HSE06 gives Li substituting for Ga in beta-gallia (space group C2/m, monoclinic) (charge state 0, S = 1, Ga site with 4 O neighbors at 1.84 Å on average, approximate C1 symmetry) a net spin magnetization summed over all Ga sites of -0.04 electrons, a net spin magnetization summed over all Li sites of -0.01 electrons and a net spin magnetization summed over all O sites of 2.04 electrons.
DD-PBE0 on HSE06 geometries gives Ti substituting for Mg paired with Ga substituting for Mg in B1 magnesia (0 charge state, S = 1/2, near-C2v symmetry) (remark: this charge is never the stable one) a net spin magnetization summed over all Ga sites of -0.06 electrons, a net spin magnetization summed over all Mg sites of 0.02 electrons, a net spin magnetization summed over all O sites of 0.03 electrons and a net spin magnetization summed over all Ti sites of 1.01 electrons.
PBEsol on HSE06 geometries gives a P vacancy defect paired with Si substituting for Ga in zinc-blende gallium(III) phosphide (q = +1, S = 1/2, approximate Cs symmetry) (remark: this charge is never the stable one) a net spin magnetization summed over all Ga sites of 0.32 electrons, a net spin magnetization summed over all P sites of 0.35 electrons and a net spin magnetization summed over all Si sites of 0.33 electrons.
PBEsol on HSE06 geometries gives W substituting for In paired with Mg substituting for Zn in indium gallium zinc oxide (space group P2/m, monoclinic) (Ga/Zn row ordering, q = +2, S = 1/2, In site (6 × O, mean distance 2.19 Å), ~C1 symmetry) (remark: sensitive to the k-mesh) a net spin magnetization summed over all Ga sites of 0.01 electrons, a net spin magnetization summed over all In sites of 0.07 electrons, a net spin magnetization summed over all Mg sites of 0.00 electrons, a net spin magnetization summed over all O sites of 0.26 electrons, a net spin magnetization summed over all W sites of 0.65 electrons and a net spin magnetization summed over all Zn sites of 0.01 electrons.
DD-PBE0 on HSE06 geometries gives Zn substituting for Ga paired with Li substituting for Ga in hexagonal gallium(III) nitride (-1 charge state, spin-1, near-Cs symmetry) a net spin magnetization summed over all Ga sites of -0.03 electrons, a net spin magnetization summed over all Li sites of 0.06 electrons, a net spin magnetization summed over all N sites of 1.94 electrons and a net spin magnetization summed over all Zn sites of 0.02 electrons.